{"compound": "EuNpP2", "space_group": "R-3m, rhombohedral", "method": "r²SCAN", "450 nm reflectance [%]": 34, "550 nm reflectance [%]": 31, "633 nm reflectance [%]": 34, "650 nm reflectance [%]": 35}
{"compound": "YCoCuGe2", "space_group": "I-4m2, tetragonal", "method": "r²SCAN", "450 nm reflectance [%]": 45, "550 nm reflectance [%]": 45, "633 nm reflectance [%]": 52, "650 nm reflectance [%]": 53}
{"compound": "MgCuGe", "space_group": "I4/mmm", "method": "r²SCAN", "450 nm reflectance [%]": 42, "550 nm reflectance [%]": 45, "633 nm reflectance [%]": 55, "650 nm reflectance [%]": 57}
{"compound": "Sr3Pd2As3", "space_group": "Cmcm", "method": "r²SCAN+rVV10", "450 nm reflectance [%]": 39, "550 nm reflectance [%]": 43, "633 nm reflectance [%]": 38, "650 nm reflectance [%]": 37}
{"compound": "Y2CuS4", "space_group": "P2_1/m, monoclinic", "method": "r²SCAN", "450 nm reflectance [%]": 26, "550 nm reflectance [%]": 24, "633 nm reflectance [%]": 25, "650 nm reflectance [%]": 27}
{"compound": "Zr2CuSb3", "space_group": "P-4m2, tetragonal", "method": "r²SCAN", "450 nm reflectance [%]": 43, "550 nm reflectance [%]": 42, "633 nm reflectance [%]": 46, "650 nm reflectance [%]": 49}
{"compound": "Mg8In2Ga", "space_group": "Immm, orthorhombic", "method": "r²SCAN", "450 nm reflectance [%]": 82, "550 nm reflectance [%]": 79, "633 nm reflectance [%]": 77, "650 nm reflectance [%]": 77}
{"compound": "V2MoRh9", "space_group": "R3m, rhombohedral", "method": "r²SCAN", "450 nm reflectance [%]": 74, "550 nm reflectance [%]": 74, "633 nm reflectance [%]": 72, "650 nm reflectance [%]": 72}
{"compound": "MnRhAl2", "space_group": "P4/mmm, tetragonal", "method": "r²SCAN", "450 nm reflectance [%]": 49, "550 nm reflectance [%]": 53, "633 nm reflectance [%]": 57, "650 nm reflectance [%]": 57}
{"compound": "TiZn4", "space_group": "Imma", "method": "r²SCAN", "450 nm reflectance [%]": 42, "550 nm reflectance [%]": 48, "633 nm reflectance [%]": 53, "650 nm reflectance [%]": 53}
{"compound": "Pt2AuBi4", "space_group": "Fd-3m", "method": "r²SCAN+rVV10", "450 nm reflectance [%]": 65, "550 nm reflectance [%]": 59, "633 nm reflectance [%]": 57, "650 nm reflectance [%]": 57}
{"compound": "La2Ru2Al3", "space_group": "C2/m", "method": "r²SCAN", "450 nm reflectance [%]": 52, "550 nm reflectance [%]": 53, "633 nm reflectance [%]": 57, "650 nm reflectance [%]": 57}